4H-SiC (space group P63mc), complex formed by Cl at the C position and B at the Si position, 4H polytype, charge 0, on the C site with 4 Si at 1.88 to 1.90 Å and the Si site with 4 C at 1.88 to 1.89 Å, atom: B with 3 C at 1.64 to 1.65 Å, part of the defect by HSE06 ΔSCF on r2SCAN geometries (remark: such values missed their lab check, which had only other elements) → ΔEB(B 1s) relative to B_Si (q = -1) 0.61 eV
BN (space group F-43m), complex formed by Si at the B position and O at the N position, charge 0, atom: B with 3 N at 1.53 to 1.75 Å and 1 Si at 2.05 Å, 2.1 Å from the defect by r2SCAN ΔSCF (remark: such values missed their lab check, which had only other elements) → EB(B 1s) − EB(B 1s, perfect crystal) -2.06 eV, initial-state contribution to the B 1s core-level shift relative to the perfect crystal -1.47 eV, final-state contribution to the B 1s core-level shift relative to the perfect crystal -0.59 eV
TiN(100) (clean surface), B atom (in B2H5; bonded to 4 H and B) of the adsorbed product of the step B2H6 → H* + B2H5* (B2H6 dissociates at its B-H bond), θ = 0.86 nm⁻² by PBEsol ΔSCF on r2SCAN+rVV10 geometries (remark: not checked against measurements; the product may have lower forms) → work-function-corrected B 1s BE shift (adsorbate-free surface Φ added) relative to B bonded to 4 H and B in gas-phase B2H6 -4.32 eV